DFT results

r2SCAN+rVV10 with HSE06 band edges gives TiO$_{2}$ (112) [I4$_{1}$/amd] on top of HfO$_{2}$ (100) [P4$_{2}$/nmc] a valence band offset (TiO$_{2}$ relative to HfO$_{2}$) of -0.595 eV and a conduction band offset (TiO$_{2}$ relative to HfO$_{2}$) of -3.31 eV.
r2SCAN+rVV10 with HSE06 band edges gives F-43m ZnTe(110) on Pnma BaCeO3(001) a valence band offset (ZnTe relative to BaCeO$_{3}$) of 2.25 eV and a conduction band offset (ZnTe relative to BaCeO$_{3}$) of 0.385 eV.
r2SCAN+rVV10 with HSE06 band edges predicts that CaS (100) [Fm-3m] on top of SrZrO$_{3}$ (010) [Pnma] has a valence band offset (CaS relative to SrZrO$_{3}$) of 1.82 eV and a conduction band offset (CaS relative to SrZrO$_{3}$) of -0.0889 eV.
r2SCAN+rVV10 with HSE06 band edges gives GaN (110) [F-43m] on top of BN (0001) [P6$_{3}$/mmc] a valence band offset (GaN relative to BN) of 0.297 eV and a conduction band offset (GaN relative to BN) of -2.22 eV.
r2SCAN+rVV10 with HSE06 band edges predicts that Na$_{2}$S (111) [Fm-3m] on top of Sm$_{2}$O$_{2}$Se (01-11) [P-3m1] (remark: 4f levels left out) has a valence band offset (Na$_{2}$S relative to Sm$_{2}$O$_{2}$Se) of -0.550 eV and a conduction band offset (Na$_{2}$S relative to Sm$_{2}$O$_{2}$Se) of 0.0643 eV.
r2SCAN+rVV10 with HSE06 band edges gives P4/nmm LaOCl(001) on P4/nmm Bi2OS2(001) a valence band offset (LaOCl relative to Bi$_{2}$OS$_{2}$) of -2.34 eV and a conduction band offset (LaOCl relative to Bi$_{2}$OS$_{2}$) of 2.32 eV.
r2SCAN+rVV10 with HSE06 band edges predicts that SrTiO$_{3}$ (110) [Pm-3m] on top of Al$_{2}$O$_{3}$ (100) [C2/m] has a valence band offset (SrTiO$_{3}$ relative to Al$_{2}$O$_{3}$) of -0.395 eV and a conduction band offset (SrTiO$_{3}$ relative to Al$_{2}$O$_{3}$) of -3.70 eV.
r2SCAN+rVV10 with HSE06 band edges predicts that Sr$_{2}$PdO$_{3}$ (001) [Immm] on top of BaTiO$_{3}$ (210) [P4mm] has a valence band offset (Sr$_{2}$PdO$_{3}$ relative to BaTiO$_{3}$) of 0.778 eV and a conduction band offset (Sr$_{2}$PdO$_{3}$ relative to BaTiO$_{3}$) of -0.477 eV.
r2SCAN+rVV10 with HSE06 band edges predicts that AgTcO$_{4}$ (001) [I4$_{1}$/a] on top of HfZrO$_{4}$ (001) [P-1] [baddeleyite (001)] has a valence band offset (AgTcO$_{4}$ relative to HfZrO$_{4}$) of 0.155 eV and a conduction band offset (AgTcO$_{4}$ relative to HfZrO$_{4}$) of -2.70 eV.
r2SCAN+rVV10 with HSE06 band edges gives SrTiO$_{3}$ (100) [Pm-3m] on top of BaO (100) [Fm-3m] a valence band offset (SrTiO$_{3}$ relative to BaO) of -0.156 eV and a conduction band offset (SrTiO$_{3}$ relative to BaO) of -0.0468 eV.
r2SCAN+rVV10 with HSE06 band edges gives LiBr (100) [Fm-3m] on top of AgScSe$_{2}$ (10-14) [P-3m1], lattice match 2 a valence band offset (LiBr relative to AgScSe$_{2}$) of -2.29 eV and a conduction band offset (LiBr relative to AgScSe$_{2}$) of 2.49 eV.
r2SCAN+rVV10 with HSE06 band edges predicts that SnO$_{2}$ (100) [P4$_{2}$/mnm] on top of Cu$_{2}$CdSiS$_{4}$ (110) [Pmn2$_{1}$] has a valence band offset (SnO$_{2}$ relative to Cu$_{2}$CdSiS$_{4}$) of -2.84 eV and a conduction band offset (SnO$_{2}$ relative to Cu$_{2}$CdSiS$_{4}$) of -2.34 eV.
r2SCAN+rVV10 with HSE06 band edges gives GaSb (110) [F-43m] on top of Bi$_{2}$Sn$_{2}$O$_{7}$ (110) [Fd-3m] a valence band offset (GaSb relative to Bi$_{2}$Sn$_{2}$O$_{7}$) of 2.60 eV and a conduction band offset (GaSb relative to Bi$_{2}$Sn$_{2}$O$_{7}$) of -0.298 eV.
r2SCAN+rVV10 with HSE06 band edges predicts that NaI (100) [Fm-3m] on top of Ba$_{4}$Ta$_{2}$O$_{9}$ (10-12) [P6$_{3}$/m] has a valence band offset (NaI relative to Ba$_{4}$Ta$_{2}$O$_{9}$) of -0.101 eV and a conduction band offset (NaI relative to Ba$_{4}$Ta$_{2}$O$_{9}$) of -1.23 eV.
r2SCAN+rVV10 with HSE06 band edges gives Ge (110) [Fd-3m] on top of P (010) [Cmce] a valence band offset (Ge relative to P) of 0.0497 eV and a conduction band offset (Ge relative to P) of 0.328 eV.
r2SCAN+rVV10 with HSE06 band edges gives MgCl$_{2}$ (0001) [P-3m1] on top of KBiS$_{2}$ (10-14) [R-3m], lattice match 2 a valence band offset (MgCl$_{2}$ relative to KBiS$_{2}$) of -3.96 eV and a conduction band offset (MgCl$_{2}$ relative to KBiS$_{2}$) of 1.34 eV.
r2SCAN+rVV10 with HSE06 band edges gives R-3c LaAlO3(10-14) on F-43m GaN(110) a valence band offset (LaAlO$_{3}$ relative to GaN) of -1.81 eV and a conduction band offset (LaAlO$_{3}$ relative to GaN) of 0.427 eV.
r2SCAN+rVV10 with HSE06 band edges gives RbF (100) [Fm-3m] on top of Bi$_{2}$SiO$_{5}$ (110) [Cmc2$_{1}$], lattice match 2 a valence band offset (RbF relative to Bi$_{2}$SiO$_{5}$) of -1.76 eV and a conduction band offset (RbF relative to Bi$_{2}$SiO$_{5}$) of 2.24 eV.
r2SCAN+rVV10 with HSE06 band edges gives MoSe$_{2}$ (0001) [P6$_{3}$/mmc] on top of BN (110) [F-43m] a valence band offset (MoSe$_{2}$ relative to BN) of 2.68 eV and a conduction band offset (MoSe$_{2}$ relative to BN) of -1.71 eV.
r2SCAN+rVV10 with HSE06 band edges predicts that SrSnO$_{3}$ (001) [Pnma] on top of BaTiO$_{3}$ (11-20) [R3m] has a valence band offset (SrSnO$_{3}$ relative to BaTiO$_{3}$) of -0.112 eV and a conduction band offset (SrSnO$_{3}$ relative to BaTiO$_{3}$) of -0.205 eV.
r2SCAN+rVV10 with HSE06 band edges predicts that CaF$_{2}$ (111) [Fm-3m] on top of RbHoO$_{2}$ (0001) [R-3m], lattice match 2 (remark: 4f levels left out) has a valence band offset (CaF$_{2}$ relative to RbHoO$_{2}$) of -7.01 eV and a conduction band offset (CaF$_{2}$ relative to RbHoO$_{2}$) of -2.58 eV.
r2SCAN+rVV10 with HSE06 band edges predicts that Fm-3m Li2Te(110) on I4/mmm Ca4Sb2O(001) has a valence band offset (Li$_{2}$Te relative to Ca$_{4}$Sb$_{2}$O) of -1.36 eV and a conduction band offset (Li$_{2}$Te relative to Ca$_{4}$Sb$_{2}$O) of 0.196 eV.
r2SCAN+rVV10 with HSE06 band edges gives P21/m In6S7(001) on Pnma MoO3(100) a valence band offset (In$_{6}$S$_{7}$ relative to MoO$_{3}$) of 2.82 eV and a conduction band offset (In$_{6}$S$_{7}$ relative to MoO$_{3}$) of 0.327 eV.
r2SCAN+rVV10 with HSE06 band edges gives ZrO$_{2}$ (101) [P4$_{2}$/nmc] on top of SbI$_{3}$ (0001) [R-3] a valence band offset (ZrO$_{2}$ relative to SbI$_{3}$) of -1.73 eV and a conduction band offset (ZrO$_{2}$ relative to SbI$_{3}$) of 1.78 eV.